Simulation summary

Task: estimate the r²SCAN result for Co₃NiCu₂ (space group P4mm) ((001) biaxial strain, ε = -0.5%).
Answer: V/N 11.0 Å3/atom